DFT results

Task: estimate the r2SCAN result for K3Mo4O12 in Im-3m.
Answer: in-plane strain for the best simple symmetry-conserving match to (111)-oriented SrTiO3 0.6 %